Computed values

- CuPN₂ (#33): DFT-r2SCAN net magnetization 0.00 μB/atom
- Os₂ReNb₂Ta (#164): DFT-r2SCAN crystallographic density D_x 16.11 g cm⁻³, E_compound − E_competing phases 41 meV atom⁻¹, cohesive energy 7.73 eV/atom, DOS at the Fermi level 0.73 per eV per atom
- MnLi₂H₄ (#55): DFT-r2SCAN net magnetization 0.00 μB/atom
- Ca12Pt7 (Im-3): DFT-r2SCAN cell volume per atom 27.0 Å^3/atom
- Mn₄CaO₅ (#82): r²SCAN+U cell volume per atom 13.9 Å^3/atom
- Au₃TeBr (#11): r²SCAN+rVV10 cell volume per atom 27.4 Å^3/atom
- RuUAs₂ (#129): DFT-r2SCAN net magnetization 0.00 μB/atom
- potassium aluminate (#227): DFT-HSE06 theoretical bandgap energy 4.56 eV
- Mn₂Sr₃As₂Te₂ (#166): DFT-r2SCAN theoretical E_g^dir 1.58 eV
- PdMnK₂Cl₆ (#14): r²SCAN+U maximum local moment m_max 4.46 μB, J_s 0.14 T
- MnWB₂ (#109): DFT-r2SCAN ΔH_f -0.42 eV/atom
- TaMg₂LuN₄ (#15): DFT-r2SCAN cell volume per atom 11.2 Å^3/atom
- CuNa₃F₄ (#5): r²SCAN+rVV10 crystallographic density D_x 3.44 g cm⁻³, E_compound − E_competing phases 81 meV atom⁻¹, cohesive energy 3.90 eV/atom
- Tl₂Na (#227): DFT-r2SCAN ΔH_f -0.04 eV/atom
- U2NiBe3 (P63/mmc): DFT-r2SCAN crystallographic density D_x 11.47 g cm⁻³, E_compound − E_competing phases 151 meV atom⁻¹, cohesive energy 4.54 eV/atom, DOS at the Fermi level 0.90 per eV per atom
- barium nickelate (#62): DFT-PBE net magnetization 0.00 μB/atom
- In₂HgSiTe₄ (#121): DFT-HSE06 theoretical bandgap energy 0.09 eV
- La₂CsBr₄Cl (#12): HSE06+D3 theoretical bandgap energy 0.76 eV
- TiInO₃ (#162): DFT-HSE06 ΔH_f -2.47 eV/atom
- Th₆GdCe₂ (#107): DFT-r2SCAN theoretical bandgap energy 0.00 eV
- Li3CrF6 (R3): r²SCAN+U theoretical E_g^dir 4.24 eV
- Mn₂Cs₉Te₄Cl₅ (#139): r²SCAN+rVV10 net magnetization 0.00 μB/atom
- Th₃Pb₂O₈ (#139): DFT-HSE06 theoretical bandgap energy 3.34 eV
- manganese dioxide (#141): r²SCAN+U bulk modulus K 192 GPa; vs measured: MnO2 (pyrolusite, P42/mnm): bulk modulus 260 GPa (isothermal)
- Ti₈O₁₁ (#1): r²SCAN+U crystallographic density D_x 4.47 g cm⁻³
- AsCl5 (Pmmn): r²SCAN+D4 cell volume per atom 28.1 Å^3/atom
- Ba₂Cs₃SbBr₄ (#166): DFT-r2SCAN net magnetization 0.00 μB/atom
- Co₅H₃ (#12): DFT-PBE crystallographic density D_x 8.25 g cm⁻³, E_compound − E_competing phases 43 meV atom⁻¹, cohesive energy 3.95 eV/atom, DOS at the Fermi level 0.70 per eV per atom
- ZrGeTe (#139): DFT-r2SCAN shear modulus G 52 GPa, Young's modulus 131 GPa
- ThTlF₅ (#38): DFT-HSE06 net magnetization 0.00 μB/atom
- MgSnB₂O₆ (#148), start: r²SCAN: G0W0 from r²SCAN G0W0-corrected r2SCAN minimum direct band gap 7.11 eV, energy of the minimum direct gap above E_g in r²SCAN-based G₀W₀ 0.07 eV
- GdPtZn (Pnma): DFT-PBE shear modulus G 27 GPa, Young's modulus 74 GPa